First-principles data

r²SCAN gives a (310) slab of orthorhombic bismuth metasilicate (space group Cmc2<sub>1</sub>) (remark: about 1.4 eV less on a face of like energy) a semilocal electron affinity of 3.47 eV and a semilocal ionisation energy of 6.78 eV.
r²SCAN+rVV10 predicts that a (001) slab of strontium zirconium titanium oxide Sr<sub>4</sub>Zr<sub>3</sub>TiO<sub>12</sub> (space group P-1) (remark: from the mean of two faces 1.9 eV apart; about 1.5 eV more on a face of like energy) has a semilocal electron affinity of 2.02 eV and a semilocal ionisation energy of 5.16 eV.
r²SCAN gives the (131) surface of Ca5CdO6 (space group C2/m) a semilocal electron affinity of 0.73 eV and a semilocal ionisation energy of 4.59 eV.
r²SCAN+rVV10 gives a (10-10) slab of silver scandium oxide AgScO<sub>2</sub> (space group P6<sub>3</sub>/mmc) a semilocal electron affinity of 3.23 eV and a semilocal ionisation energy of 5.78 eV.
r²SCAN+rVV10 predicts that the (100) surface of Lu2SiO5 (space group P21/c) has a semilocal electron affinity of 1.25 eV and a semilocal ionisation energy of 6.48 eV.
r²SCAN+rVV10 predicts that a (001) slab of HoCrO<sub>4</sub>Cl (space group C2/m) (remark: 4f levels left out) has a semilocal electron affinity of 6.22 eV and a semilocal ionisation energy of 7.78 eV.
r²SCAN gives a (001) slab of holmium silver telluride HoAgTe<sub>2</sub> (space group P-42<sub>1</sub>m) (remark: 4f levels left out) a semilocal electron affinity of 3.86 eV and a semilocal ionisation energy of 4.98 eV.
r²SCAN+rVV10 predicts that a (10-14) slab of dolomite-type MgCd(CO<sub>3</sub>)<sub>2</sub> has a semilocal electron affinity of 2.75 eV and a semilocal ionisation energy of 7.22 eV.
r²SCAN+rVV10 gives a (001) slab of NaTl(SO<sub>4</sub>)<sub>2</sub> (space group C2/m) (remark: about 2.0 eV more on a face of like energy) a semilocal electron affinity of 3.65 eV and a semilocal ionisation energy of 6.28 eV.
r²SCAN+rVV10 predicts that the (0001) surface of AlSiTe (space group R-3m) has a semilocal electron affinity of 3.54 eV and a semilocal ionisation energy of 4.48 eV.
r²SCAN+rVV10 gives a (10-11) slab of barium bismuth niobium oxide Ba<sub>2</sub>BiNbO<sub>6</sub> (space group R-3) (remark: about 1.4 eV more on a face of like energy; a learned potential puts a cut that couldn't be used 0.12 J/m² lower) a semilocal electron affinity of 1.01 eV and a semilocal ionisation energy of 3.38 eV.
r²SCAN gives a (001) slab of monocalcium silicate (CaSiO<sub>3</sub>) (space group P2<sub>1</sub>2<sub>1</sub>2<sub>1</sub>) a semilocal electron affinity of 1.04 eV and a semilocal ionisation energy of 6.65 eV.
r²SCAN+rVV10 predicts that a (111) slab of zinc phosphide ZnP (space group Pbca) (remark: about 0.3 eV more on a face of like energy) has a semilocal electron affinity of 3.32 eV and a semilocal ionisation energy of 4.31 eV.
r²SCAN+U+rVV10 predicts that a (100) slab of Ruddlesden–Popper Ca<sub>3</sub>Mn<sub>2</sub>O<sub>7</sub> (space group Cmc2<sub>1</sub>) has a semilocal electron affinity of 2.80 eV and a semilocal ionisation energy of 4.41 eV.
r²SCAN predicts that a (001) slab of B-type gadolinium disilicate has a semilocal electron affinity of 2.61 eV and a semilocal ionisation energy of 6.99 eV.
r²SCAN+rVV10 gives the (110) surface of chalcopyrite ZnSiAs2 (space group I-42d) a semilocal electron affinity of 3.88 eV and a semilocal ionisation energy of 5.19 eV.
r²SCAN gives the (0001) surface of AlGeO3 (space group P-31m) a semilocal electron affinity of 2.39 eV and a semilocal ionisation energy of 6.50 eV.
r²SCAN+rVV10 gives a (101) slab of bismuth scandium oxide BiScO<sub>4</sub> (space group P2/c) (remark: about 1.3 eV less on a face of like energy) a semilocal electron affinity of 5.50 eV and a semilocal ionisation energy of 7.09 eV.
r²SCAN+rVV10 predicts that a UMoO6(110) slab (space group P21/c, #14) (remark: about 0.9 eV less on a face of like energy) has a semilocal electron affinity of 6.27 eV and a semilocal ionisation energy of 8.79 eV.
r²SCAN+rVV10 predicts that a (110) slab of Ba<sub>2</sub>ZnSi<sub>2</sub>O<sub>7</sub> (space group C2/c) (remark: about 2.8 eV less on a face of like energy) has a semilocal electron affinity of 2.04 eV and a semilocal ionisation energy of 6.79 eV.
r²SCAN predicts that a (101) slab of strontium indium oxide Sr<sub>3</sub>In<sub>2</sub>O<sub>6</sub> (space group I4/mmm) (remark: the crystal distorts in a learned potential) has a semilocal electron affinity of 2.99 eV and a semilocal ionisation energy of 4.47 eV.
r²SCAN+rVV10 predicts that a (001) slab of potassium terbium selenide KTbSe<sub>4</sub> (space group P4/nbm) (remark: 4f levels left out) has a semilocal electron affinity of 0.60 eV and a semilocal ionisation energy of 1.34 eV.
r²SCAN predicts that a (110) slab of scandium gallium nitride ScGaN<sub>2</sub> (space group Pmc2<sub>1</sub>) has a semilocal electron affinity of 1.89 eV and a semilocal ionisation energy of 4.78 eV.
r²SCAN+rVV10 gives the (110) surface of Ba2AuInO4 (space group P4/mmm) a semilocal electron affinity of 2.99 eV and a semilocal ionisation energy of 4.95 eV.